Calculated properties

Task: estimate the HSE06 hybrid DFT result for substitutional N next to a C interstitial defect in Si (silicon) (in its lowest form at each charge).
Answer: Fermi level above EV at which the stable charge state changes between +1 and 0, for a hydrostatic volume change of -1.5% 0.404 eV, Fermi level above EV at which the stable charge state changes between +1 and 0, for a hydrostatic volume change of +1.5% 0.443 eV, charge transition level ε(+1/0) relative to the VBM at -2% biaxial strain in the (001) plane, most favorable defect orientation 0.292 eV, charge transition level ε(+1/0) relative to the VBM at +2% biaxial strain in the (001) plane, most favorable defect orientation 0.288 eV, ε(+1/0) − E_VBM for the lowest-energy orientation under [110] uniaxial stress at -1% strain 0.345 eV and ε(+1/0) − E_VBM for the lowest-energy orientation under [110] uniaxial stress at +1% strain 0.389 eV

Task: estimate the HSE06 hybrid DFT result for substitutional Bi on the Ga site in beta-gallium(III) oxide (C2/m) (in its lowest form at each charge) (remark: the supercell may bias an open shell's anisotropy; not checked against measurements).
Answer: Fermi level above EV at which the stable charge state changes between +1 and 0, for a hydrostatic volume change of -1.5% 2.136 eV, Fermi level above EV at which the stable charge state changes between +1 and 0, for a hydrostatic volume change of +1.5% 2.022 eV, ε(+1/0) − E_VBM at -2% biaxial (001) strain 2.216 eV, ε(+1/0) − E_VBM at +2% biaxial (001) strain 1.834 eV, Fermi level above EV at which the stable charge state changes between +1 and 0, at -1% strain under uniaxial stress along [100] 2.099 eV and Fermi level above EV at which the stable charge state changes between +1 and 0, at +1% strain under uniaxial stress along [100] 2.056 eV

Q: What does HSE06 hybrid DFT give for interstitial Fe in α-quartz SiO2 (P3221) (in its lowest form at each charge) (remark: the supercell may bias an open shell's anisotropy; not checked against measurements)?
A: The Fermi level above EV at which the stable charge state changes between +2 and +1, for a hydrostatic volume change of -1.5% is 3.685 eV, the Fermi level above EV at which the stable charge state changes between +2 and +1, for a hydrostatic volume change of +1.5% is 3.622 eV, the ε(+2/+1) − E_VBM at -2% biaxial (001) strain is 3.698 eV, the ε(+2/+1) − E_VBM at +2% biaxial (001) strain is 3.587 eV, the ε(+2/+1) − E_VBM for the lowest-energy orientation under [100] uniaxial stress at -1% strain is 3.686 eV and the ε(+2/+1) − E_VBM for the lowest-energy orientation under [100] uniaxial stress at +1% strain is 3.631 eV.

Q: What does HSE06 hybrid DFT give for the N self-interstitial in GaN (gallium(III) nitride) (in its lowest form at each charge) (remark: not checked against measurements)?
A: The Fermi level above EV at which the stable charge state changes between +1 and 0, for a hydrostatic volume change of -1.5% is 1.961 eV, the Fermi level above EV at which the stable charge state changes between +1 and 0, for a hydrostatic volume change of +1.5% is 1.992 eV, the ε(+1/0) − E_VBM at -2% biaxial (001) strain is 1.953 eV, the ε(+1/0) − E_VBM at +2% biaxial (001) strain is 1.831 eV, the ε(+1/0) − E_VBM for the lowest-energy orientation under [100] uniaxial stress at -1% strain is 1.920 eV and the ε(+1/0) − E_VBM for the lowest-energy orientation under [100] uniaxial stress at +1% strain is 1.924 eV.

Q: What does HSE06 hybrid DFT give for substitutional N on the O site next to substitutional N on the O site in α-aluminum oxide (R-3c) (in its lowest form at each charge) (remark: the supercell may bias an open shell's anisotropy; not checked against measurements)?
A: The Fermi level above EV at which the stable charge state changes between +2 and +1, for a hydrostatic volume change of -1.5% is 2.040 eV, the Fermi level above EV at which the stable charge state changes between +2 and +1, for a hydrostatic volume change of +1.5% is 2.167 eV, the ε(+2/+1) − E_VBM at -2% biaxial (001) strain is 1.874 eV, the ε(+2/+1) − E_VBM at +2% biaxial (001) strain is 2.113 eV, the ε(+2/+1) − E_VBM for the lowest-energy orientation under [100] uniaxial stress at -1% strain is 2.056 eV and the ε(+2/+1) − E_VBM for the lowest-energy orientation under [100] uniaxial stress at +1% strain is 2.118 eV.

Q: What does HSE06 hybrid DFT give for a Mo interstitial defect in 4H-silicon carbide (in its lowest form at each charge) (remark: not checked against measurements)?
A: The Fermi level above EV at which the stable charge state changes between +1 and 0, for a hydrostatic volume change of -1.5% is 1.838 eV, the Fermi level above EV at which the stable charge state changes between +1 and 0, for a hydrostatic volume change of +1.5% is 1.857 eV, the ε(+1/0) − E_VBM at -2% biaxial (001) strain is 1.887 eV, the ε(+1/0) − E_VBM at +2% biaxial (001) strain is 1.657 eV, the ε(+1/0) − E_VBM for the lowest-energy orientation under [100] uniaxial stress at -1% strain is 1.800 eV and the ε(+1/0) − E_VBM for the lowest-energy orientation under [100] uniaxial stress at +1% strain is 1.789 eV.

Task: estimate the HSE06 hybrid DFT result for substitutional Ge on the Zn site in zinc-blende ZnS (F-43m) (in its lowest form at each charge) (remark: not checked against measurements).
Answer: Fermi level above EV at which the stable charge state changes between +2 and +1, for a hydrostatic volume change of -1.5% 1.652 eV and ε(+2/+1) − E_VBM at -2% biaxial (001) strain 1.594 eV

Q: What does HSE06 hybrid DFT give for substitutional O on the P site in GaP (gallium(III) phosphide) (in its lowest form at each charge) (remark: not checked against measurements)?
A: The Fermi level above EV at which the stable charge state changes between +1 and 0, for a hydrostatic volume change of -1.5% is 1.362 eV, the Fermi level above EV at which the stable charge state changes between +1 and 0, for a hydrostatic volume change of +1.5% is 1.408 eV, the ε(+1/0) − E_VBM for the lowest-energy orientation under [110] uniaxial stress at -1% strain is 1.313 eV and the ε(+1/0) − E_VBM for the lowest-energy orientation under [110] uniaxial stress at +1% strain is 1.356 eV.